Calculations on a two-dimensional crystal of monoclinic SnVSSe3 in Cm (1 layer) with PBE+D3(BJ) yield a workfunction of 5.43 eV.
Calculations on a Sn dopant on a Sb site (next to 2 Al and 2 Ga) in orthorhombic Al2GaIn2Sb5 in Imm2 (20% Sn) with DFT (r2SCAN) yield a length of lattice vector a of 4.388 Å, a unit-cell parameter b of 22.50 Å, a lattice parameter c of 6.407 Å, a mean dopant–neighbour distance over the 4 closest atoms of 2.697 Å and a volume change per atom of 0.321 %.